{"formula": "EuRh2Si2", "sg": "I4/mmm", "xc": "r2SCAN meta-GGA", "Si 3p orbital occupancy per atom": 2.7, "band center ε_3p − E_F of occupied Si states [eV]": -3.74}